compound, space group, case, method, remark, computed band gap reduction [eV], valence band maximum relative to that of the perfect crystal [eV], conduction band offset relative to the perfect crystal (positive upward) [eV]
silicon carbide, "F-43m, no. 216", "hexagonal stacking inclusion, four layers thick, on (111), both boundaries taken together, periodic images 55 Å apart", HSE06 on r2SCAN geometries, not checked against measurements; not converged with the faults' spacing, 0.148, 0.146, -0.002